Computed values

compound & space group & system & functional & work function [eV] \\
\hline
Ga$_{2}$Co$_{3}$V (110) & P4/mmm & d$_{slab}$ = 11.4 Å & vdW-DF2 & 5.0 \\